DFT results

PET-OMat-S (machine-learned potential) predicts that La2Cu2S5 in P42/m has a formation energy of -1.2 eV/atom.